First-principles data

Al(111) surface carrying 7.3 adsorbed oxygen atoms per nm², with no termination before adsorption, removal of one surface atom as Al(g), 0.83 nm² surface cell by RPBE//r2SCAN+rVV10 (remark: not checked against measurements; an upper bound) => removal energy (at the easiest site found, with any ligands taken from the surface) 4.01 eV
initially bare Ag(100), after adsorbing 3.0 Br per nm², removal of one surface atom as AgBr(g), 1.33 nm² cell by r2SCAN+rVV10 (remark: not checked against measurements; an upper bound) => removal energy (at the easiest site found, with any ligands taken from the surface) 3.90 eV
fluorinated cubic bixbyite In₂O₃(111), with 3.4 bridging F per nm², after replacing 2.3 O per nm² by 2 F each, removal of one surface atom as InF3(g), 1.78 nm² surface cell by HSE06//r2SCAN+rVV10 (remark: not checked against measurements; a rebuilt layer, which a real surface needn't reach; an upper bound) => removal energy (at the easiest site found, with any ligands taken from the surface) 4.43 eV
(0001)-oriented GaN with OH (θ = 0.75) and H₂O (θ = 0.25) on separate top Ga atoms, after F-for-OH substitution at an areal density of 8.6 × 10¹⁴ cm⁻², removal of one surface atom as GaF3(g), 1.05 nm² surface cell by rev-vdW-DF2//r2SCAN+rVV10 (remark: not checked against measurements; an upper bound; the polar slab has an unscreened field; the starting surface has a lower form) => removal energy (at the easiest site found, with any ligands taken from the surface) 5.72 eV
HF/TiO₂(110) (rutile, 3.5 molecules nm⁻² adsorbed on the clean surface), removal of one surface atom as TiF4(g), 1.15 nm² surface cell by r2SCAN+rVV10 (remark: not checked against measurements; a rebuilt layer, which a real surface needn't reach; an upper bound; sensitive to the slab's thickness) => removal energy (at the easiest site found, with any ligands taken from the surface) 5.23 eV
hydroxylated bixbyite Y2O3(111), with 3.1 bridging OH per nm², after adsorbing 2.1 HF per nm², removal of one surface atom as H2O(g), 1.94 nm² cell by r2SCAN+rVV10 (remark: not checked against measurements; an upper bound) => removal energy (at the easiest site found, with any ligands taken from the surface) 1.72 eV
initially clean monoclinic ZrO₂(1̄11) with 1.5 O per nm² each replaced by 2 Br, removal of one surface atom as ZrBr4(g), 1.33 nm² surface cell by HSE06//r2SCAN+rVV10 (remark: not checked against measurements; an upper bound) => removal energy (at the easiest site found, with any ligands taken from the surface) 7.07 eV
hydroxylated α-Al2O3(0001), with 15.3 bridging OH per nm², after adsorbing 0.7 HF per nm², removal of one surface atom as H2O(g), 1.37 nm² cell by HSE06//r2SCAN+rVV10 (remark: not checked against measurements; a rebuilt layer, which a real surface needn't reach; an upper bound) => removal energy (at the easiest site found, with any ligands taken from the surface) 0.45 eV